{"compound": "WVS2Te2", "space_group": "P-6m2", "method": "LDA", "density of states within about 0.2 eV of the Fermi energy [states/eV per atom]": 0.494, "spin polarization ratio near the Fermi energy [%]": -19.85, "largest on-site spin moment [Bohr magnetons]": 0.637}
{"compound": "CuZnS2", "space_group": "No. 156", "system": "ε_biax = +1% in the (0001) plane", "method": "PBEsol", "min. optical phonon freq. at Γ (imag. as negative) [cm-1]": 69.76}
{"compound": "SnSiO4", "space_group": "No. 166", "method": "PBEsol", "CBM effective mass [mₑ]": 0.54}
{"compound": "Y2TaNbO8", "space_group": "No. 5", "system": "-2.4% [100] uniaxial strain", "method": "PBEsol", "atomic volume [Å³/atom]": 12.0}
{"compound": "TaMoIrAg", "space_group": "No. 25", "method": "LDA", "density of states within about 0.2 eV of the Fermi energy [states/eV per atom]": 0.742, "average Fermi velocity [10⁵ m/s]": 3.657}
{"compound": "CdZnSSe", "space_group": "No. 156", "system": "ε_biax = +0.75% in the (0001) plane", "method": "r2SCAN", "CBM effective mass [mₑ]": 0.14}
{"compound": "Ta2Se5", "space_group": "No. 65", "method": "PBEsol", "atomic volume [Å³/atom]": 27.6}
{"compound": "Ba2TiSnO6", "space_group": "No. 123", "system": "ε_biax = +1.5% in the (001) plane", "method": "PBEsol", "atomic volume [Å³/atom]": 13.7}
{"compound": "Sr3HfTi2O9", "space_group": "No. 164", "method": "mBJ", "directionally averaged hole effective mass (harmonic mean) [mₑ]": 1.396}
{"compound": "MnCoPd2", "space_group": "No. 47", "method": "PBEsol", "crystallographic density Dx [g/cm3]": 10.26, "average nearest-neighbor distance [angstrom]": 2.628, "lattice parameter along the a axis [angstrom]": 2.699, "b-axis lattice constant [angstrom]": 3.636, "unit-cell edge length c [angstrom]": 5.392, "average of the 12 shortest interatomic distances from the Pd site [angstrom]": 2.656}
{"compound": "InGaN2", "space_group": "No. 156", "system": "under 6 GPa pressure", "method": "PBE", "remark": "without LO-TO splitting", "top zone-centre optical mode [cm-1]": 657}
{"compound": "HfNbAlC", "space_group": "No. 164", "system": "P-3m1-ordered, unlike-pair fraction 0%", "method": "PW91", "computed bandgap energy [eV]": 0.00}
{"compound": "RuCoNi2Al5", "space_group": "No. 25", "system": "under 4 GPa pressure", "method": "SevenNet-0 (machine-learned potential)", "atomic volume [Å³/atom]": 14.3}
{"compound": "KCuH3", "space_group": "Pm-3m", "system": "on the lattice of KCrH3", "method": "PBEsol", "remark": "without LO-TO splitting", "top zone-centre optical mode [cm-1]": 891}
{"compound": "TiO2", "space_group": "No. 227", "method": "LDA", "CBM effective mass [mₑ]": 0.89, "measured": "TiO2 (anatase, I41/amd): electron mass 1 m_e (smallest effective mass, slightly oxygen-deficient)"}
{"compound": "cubic perovskite SrRuO3", "method": "LDA", "remark": "doubtful: it includes the strain energy of another functional's geometry", "heat of formation [eV atom⁻¹]": -2.18}